Computed values

Within PBEsol on rescaled r²SCAN geometries, an isolated [110] wire in vacuum, 0.6 nm in diameter, of molybdenum (#229) (8 atoms/cell) (remark: functionals differ widely on its moments) is found to have a g(E$_F$), electronic density of states per atom at the Fermi level of 2.66 states/(eV atom).
Within RPBE-D3//r²SCAN+rVV10, ZnMe2 adsorbed on Si0.5Ge0.5(100)-(2×1), with one H on each dimer atom (coverage 0.82 per nm², reacted: split into ZnCH3 (on Ge) and CH3 (on Si), 1 Zn-C bond opened) (remark: not checked against measurements; one random arrangement of the alloy; other products may be lower) is found to have an E$_{ads}$ for reactive adsorption from the gas phase (negative if exothermic) of -0.69 eV.